First-principles data

r2SCAN gives VMoRh₆ in P6̄m2, hexagonal a (ρλ)_max (worst transport axis) of 11.0 ×10⁻¹⁶ Ω m².
r2SCAN gives EuPtH₆ in R3̄m, rhombohedral a (ρλ)_max (worst transport axis) of 564 ×10⁻¹⁶ Ω m² and a charge-current spin polarization P_j of 100 %.
r2SCAN predicts that ScFeRhSi₂ in I4̄m2, tetragonal has a (ρλ)_max (worst transport axis) of 22.4 ×10⁻¹⁶ Ω m².
r2SCAN gives Ba₃InTe₂O₉ in P3̄m1, trigonal a (ρλ)_max (worst transport axis) of 41.8 ×10⁻¹⁶ Ω m².